Computed values

DFT (r2SCAN) run on Sc5Co4Sn (P4/mmm), (110) surface, 4.3 Å film finished: electronic DOS in a window of about ±0.2 eV centered on the Fermi energy = 0.696 states/eV per atom, spin polarization ratio near the Fermi energy = -19.69 %
HSE12s run on Nb₆PtGa (I4/mmm), (1 0 0) surface plane, 9.5 Å film finished: calculated bandgap energy = 0.0 eV
r2SCAN+D3(BJ) run on Ga₄Al₄Se₇S (P3m1), neutral antisite selenium on the gallium sublattice (Se_Ga) (site 1 of 4), 48-atom cell finished: average nearest-neighbor outward relaxation at the defect site = 0.233 Å, max. displacement of host atoms = 0.481 Å
DFT (r2SCAN) run on Fe₂IrRh₆ (C2/m), (0 0 1) surface plane, 12.9 Å film finished: mean distance to the closest neighbouring atom = 2.622 Å, slab thickness between the outermost nuclei = 10.90 Å, shortest interatomic distance = 2.584 Å
r2SCAN+D4+SOC run on Ga7Al3 (P-1) finished: electronic DOS in a window of about ±0.4 eV centered on the Fermi energy = 0.366 states/eV per atom
DFT (r2SCAN) run on Ba₃Ga₂Ge₂ (Immm), (0 1 0) surface plane, 12.4 Å film finished: γ_surf = 0.9 J/m^2
DFT (r2SCAN) run on RuZnCd5 (Immm) finished: average distance d_avg from Cd to the 10 nearest atoms = 2.902 Å
hybrid DFT (HSE06) run on Zr₃FeAl₃Si₂ (P31m), neutral antisite iron on the zirconium sublattice (Fe_Zr), 27-atom cell (remark: doubtful: the cells may be in different spin or electronic states, so their differences needn't come from the stated change) finished: electronic DOS in a window of about ±0.4 eV centered on the Fermi energy = 0.341 states/eV per atom, spin polarization ratio near the Fermi energy = 7.48 %, total magnetization of the cell = 7.209 μB